Simulation summary

Compound	Symmetry	Functional	Remark	Highest-frequency Γ mode without LO–TO splitting [1/cm]
Hf3InN	Pm-3m	MACE-MPA-0 (machine-learned potential)	without LO-TO splitting	331
CuMo5	Cmmm	PET-OMat-S (machine-learned potential)	without LO-TO splitting	235